Formula  Space group  System  Method  Remark  Result
Ba3P4O13  P-1  (010) slab, top layer a half-occupied layer of Ba, then O, from the bulk band edges  HSE06  -  valence band maximum below the vacuum level 6.66 eV
GaNdBaO4  P2_12_12_1  vacancy on the gallium sublattice, at the allowed chemical potentials that minimize its formation energy  r2SCAN with HSE06 band edges  further charges may be stable  defect formation enthalpy with the Fermi energy at midgap 0.45 eV
LaCu2Ge2  I4/mmm  (103) surface, ending in Cu over Ge  r²SCAN  -  work function Φ 3.89 eV
RhBiS  P2_13  arsenic on the sulfur site, at the allowed chemical potentials that minimize its formation energy  r2SCAN with HSE06 band edges  -  defect formation enthalpy with the Fermi energy at midgap 0.77 eV
RuSnS  P2_1/c  (010) slab, top layer SnS, then Ru  r²SCAN  -  specific surface energy 0.80 J m⁻²
BaSi7N10  Pc  single Ba ↔ Si site swap, charge: 0  r²SCAN  ends as another defect, in which an exchanged atom lies far from the site that it was given  defect formation energy E_form of a closely spaced antisite pair 10.35 eV
Ga2Ag2TeSe3  C2  vacancy on the selenium sublattice, direct coordinates 0.25 0.23 0.29, Wyckoff symbol 4c  DD-RSH-CAM  -  trap level Et − Ev (0/2+) 0.59 eV; trap depth Ec − Et (0/2+) 1.16 eV; trap level Et − Ev (-/0) 1.31 eV; trap depth Ec − Et (-/0) 0.44 eV; trap level Et − Ev (2-/-) 1.69 eV; trap depth Ec − Et (2-/-) 0.06 eV
VO2  I4/m  (110) slab, top layer O, then V  r2SCAN+U  -  specific surface energy 0.62 J m⁻²